We ran PBEsol on Ta<sub>6</sub>SnPb [Pm-3] (remark: doubtful) and found that its D(E) averaged from about 0.4 eV below to about 0.4 eV above E<sub>F</sub> is 0.891 states/eV per atom.
When the neutral Ti vacancy (V<sub>Ti</sub>) in TiNb<sub>3</sub>Al<sub>2</sub>C<sub>2</sub> [P3m1] (32-atom simulation cell) is calculated with PBE, the D(E) averaged from about 0.4 eV below to about 0.4 eV above E<sub>F</sub> is 0.386 states/eV per atom.
We ran r2SCAN on Zr<sub>3</sub>Si [P4<sub>2</sub>/n] and found that its D(E) averaged from about 0.4 eV below to about 0.4 eV above E<sub>F</sub> is 0.918 states/eV per atom.
When the neutral Co vacancy (V<sub>Co</sub>) in Ti<sub>3</sub>Co<sub>3</sub>Ge<sub>2</sub>Si [P3] (27-atom simulation cell) is calculated with r2SCAN, the D(E) averaged from about 0.4 eV below to about 0.4 eV above E<sub>F</sub> is 0.644 states/eV per atom.
When Hf<sub>4</sub>Ti<sub>4</sub>C<sub>5</sub> [C2/m] is calculated with WC, the D(E) averaged from about 0.4 eV below to about 0.4 eV above E<sub>F</sub> is 0.476 states/eV per atom.
When a neutral W-on-Mo antisite (W<sub>Mo</sub>) in WMo<sub>2</sub>TaN<sub>4</sub> [P-6m2] (32-atom simulation cell) is calculated with r²SCAN+SOC, the D(E) averaged from about 0.4 eV below to about 0.4 eV above E<sub>F</sub> is 0.312 states/eV per atom.
We ran LDA on TiVP<sub>2</sub>Te<sub>6</sub> [C2] and found that its D(E) averaged from about 0.4 eV below to about 0.4 eV above E<sub>F</sub> is 0.660 states/eV per atom, its spin polarisation of the electronic states near the Fermi level is 26.24 % and its maximum local spin moment is 1.788 μ_B.
When Ti<sub>2</sub>Ta<sub>2</sub>NbVC<sub>6</sub> [Amm2] is calculated with optB88-vdW, the D(E) averaged from about 0.4 eV below to about 0.4 eV above E<sub>F</sub> is 0.400 states/eV per atom.